DFT results

LAK on r2SCAN geometries predicts that an O atom (bonded to 1 Ga and 2 Zn; to 1 Ga and 3 Zn without the defect; 3.80 Å from the defect) at interstitial H (charge -1; as a hydroxyl; nearest metals Zn at 2.2 Å, Ga at 2.4 Å, Ga at 2.6 Å, In at 2.7 Å and Ga at 3.1 Å) in glassy InGaZnO$_{4}$ (remark: such values missed their lab check; a learned potential made the glass; the structure isn't a minimum in HSE06; metals trap two of the electrons, and in HSE06 such forms are almost never as stable as charge +1; includes a lasting rearrangement of the glass) has a ¹⁷O NMR quadrupolar coupling parameter C_Q of 3.86 MHz.